Simulation summary

At the DFT-HSE06 level, Mg3Co2Ga (P4/mmm) (remark: doubtful: it relaxed to a cell whose proportions differ from the given one's by over 8%) shows a calculated band gap Eg of 0.0 eV.
According to DFT-HSE06, Zn4SbPN6 (Cm) (remark: without LO-TO splitting) has a maximum zone-center phonon frequency (no LO-TO splitting) of 925 cm-1.